DFT results

Task: estimate the DFT-r2SCAN result for Sr₂InAlS₅ in Cmc2₁, #36.
Answer: per-atom electron population of the occupied In(5s) states 0.9, normalized first moment of the occupied In 5s projected density of states about the VBM -5.58 eV, per-atom electron population of the occupied In(5p) states 1.6, per-atom electron population of the occupied Al(3p) states 1.6, per-atom electron population of the occupied S(3p) states 5.0 and normalized first moment of the occupied S 3p projected density of states about the VBM -1.62 eV

Q: What does DFT-r2SCAN give for Pd₄Cu₃Zn₂ in P3̄m1, #164?
A: The per-atom electron population of the occupied Pd(4d) states is 9.5, the occupied Pd 4d band center relative to the Fermi level is -2.89 eV, the per-atom electron population of the occupied Cu(3d) states is 9.8, the occupied Cu 3d band center relative to the Fermi level is -2.45 eV, the per-atom electron population of the occupied Zn(3d) states is 10 and the occupied Zn 3d band center relative to the Fermi level is -7.22 eV.

Task: estimate the DFT-r2SCAN result for Rh2PdSi2 in P4/mbm.
Answer: per-atom electron population of the occupied Rh(4d) states 8.4, occupied Rh 4d band center relative to the Fermi level -3.44 eV, per-atom electron population of the occupied Pd(4d) states 9.4, occupied Pd 4d band center relative to the Fermi level -2.90 eV, per-atom electron population of the occupied Si(3p) states 2.7 and occupied Si 3p band center relative to the Fermi level -4.88 eV

Q: What does DFT-r2SCAN give for LaNiAl3 in I4mm?
A: The per-atom electron population of the occupied La(5d) states is 2.3, the occupied La 5d band center relative to the Fermi level is -2.01 eV, the per-atom electron population of the occupied La(4f) states is 0.1, the occupied La 4f band center relative to the Fermi level is -1.47 eV, the per-atom electron population of the occupied Ni(3d) states is 8.9 and the occupied Ni 3d band center relative to the Fermi level is -1.78 eV.